Calculated properties

adsorbed tungsten cluster of 2 atoms on clean GaAs(110), most stable structure found, including reactions with the surface / HSE06+D3(BJ)//r²SCAN+rVV10 (remark: the same calculation in r2SCAN+rVV10 missed its lab check; may include a change of the surface itself; an atom lies within the surface; it reacts with the surface, and a lower structure may well be missing) / cluster binding energy per atom vs. separated adatoms on the surface (positive = bound) 0.66 eV
adsorbed manganese cluster of 5 atoms on clean ZrN(100), lowest-energy geometry found, no chemical reaction with the support / RPBE (remark: the same calculation in r2SCAN+rVV10 missed its lab check; the program warned about an electronic state) / cluster binding energy per atom vs. separated adatoms on the surface (positive = bound) 0.81 eV / adatom detachment energy (one atom, final state an isolated adatom) 1.59 eV / E_bind per atom, free-atom reference (positive = stable) 2.28 eV / dissociation energy into adsorbed 3-atom and 2-atom clusters 2.00 eV